Task: estimate the ωB97M-V//ωB97X-D3(BJ) result for the gas-phase dissociation Nb(tBu)F4⁻ → NbF4 + tBu⁻ (remark: not checked against measurements).
Answer: fragmentation energy at 0 K 3.83 eV

Q: What does ωB97M-V//ωB97X-D3(BJ) give for the gas-phase dissociation Se(NHMe)(NEtMe)⁻ (in loosely held pieces) → Se(NHMe) + NEtMe⁻ (remark: not checked against measurements; the ion is at best metastable)?
A: The fragmentation energy at 0 K is 1.11 eV.

Q: What does ωB97M-V//ωB97X-D3(BJ) give for the gas-phase dissociation CoCp(CO)(CNMe)⁺ → CoCp(CO) + CNMe⁺ (CNMe: methyl isocyanide) (remark: not checked against measurements; the double hybrid and the other functionals disagree)?
A: The fragmentation energy at 0 K is 6.68 eV.

Task: estimate the ωB97M-V//ωB97X-D3(BJ) result for the gas-phase dissociation PMe2(SMe)⁺ → PMe2 + SMe⁺ (rearranged) (remark: not checked against measurements).
Answer: fragmentation energy at 0 K 2.99 eV

Task: estimate the ωB97M-V//ωB97X-D3(BJ) result for the gas-phase dissociation MnCp(CO)(SMe2)⁺ → MnCp(CO)⁺ + Me2S (remark: not checked against measurements; a ground state's spin is unsure).
Answer: fragmentation energy at 0 K 1.31 eV

Q: What does ωB97M-V//ωB97X-D3(BJ) give for the gas-phase dissociation BCl2(NC4H8)⁺ → BCl(NC4H8) + Cl⁺ (ligand: pyrrolidino) (remark: not checked against measurements)?
A: The fragmentation energy at 0 K is 9.48 eV.

Task: estimate the ωB97M-V//ωB97X-D3(BJ) result for the gas-phase channel PCl2(NiPr2)⁺ → PCl2 + NiPr2⁺ (rearranged structure) (remark: not checked against measurements; the ion is at best metastable).
Answer: fragmentation energy at 0 K -0.68 eV

Q: What does ωB97M-V//ωB97X-D3(BJ) give for the gas-phase dissociation SePhCl⁻ → SeCl⁻ + Ph (remark: not checked against measurements)?
A: The fragmentation energy at 0 K is 2.40 eV.

Task: estimate the ωB97M-V//ωB97X-D3(BJ) result for the gas-phase dissociation MoF5(hmds)⁺ → MoF5 + hmds⁺ (rearranged) (hmds: bis(trimethylsilyl)amido) (remark: not checked against measurements; the ion is at best metastable).
Answer: fragmentation energy at 0 K -1.54 eV

Q: What does ωB97M-V//ωB97X-D3(BJ) give for the gas-phase dissociation MgCp2(OH2)⁻ (rearranged) → MgCp(OH2) + Cp⁻ (remark: not checked against measurements; more diffuse functions might bind the anion more)?
A: The fragmentation energy at 0 K is 1.73 eV.

Task: estimate the ωB97M-V//ωB97X-D3(BJ) result for the gas-phase dissociation NbF5(NMe3)⁺ (in loosely held pieces) → NbF5⁺ + NMe3 (remark: not checked against measurements).
Answer: fragmentation energy at 0 K 5.80 eV

Task: estimate the ωB97M-V//ωB97X-D3(BJ) result for the gas-phase dissociation RhCp(CO)(NCMe)⁻ (rearranged) → RhCp(NCMe)⁻ + CO (NCMe: acetonitrile) (remark: not checked against measurements; the ion may have a lower form).
Answer: fragmentation energy at 0 K 1.00 eV

Q: What does ωB97M-V//ωB97X-D3(BJ) give for the gas-phase dissociation TaCl2(OH)⁻ (rearranged) → TaCl2⁻ + OH (remark: not checked against measurements; a ground state's spin is unsure)?
A: The fragmentation energy at 0 K is 4.74 eV.

Task: estimate the ωB97M-V//ωB97X-D3(BJ) result for the gas-phase dissociation CoCp(CO)(OH2)⁺ → CoCp(CO)⁺ + H2O (remark: not checked against measurements; a ground state's spin is unsure).
Answer: fragmentation energy at 0 K 1.37 eV

Task: estimate the ωB97M-V//ωB97X-D3(BJ) result for the gas-phase dissociation Cr(CO)5(SMe2)⁻ (in loosely held pieces) → Cr(CO)5⁻ + Me2S (remark: not checked against measurements).
Answer: fragmentation energy at 0 K 0.24 eV

Q: What does ωB97M-V//ωB97X-D3(BJ) give for the gas-phase dissociation Ta(NtBu)(NMe2)⁺ → Ta(NtBu) + NMe2⁺ (rearranged) (remark: not checked against measurements)?
A: The fragmentation energy at 0 K is 3.30 eV.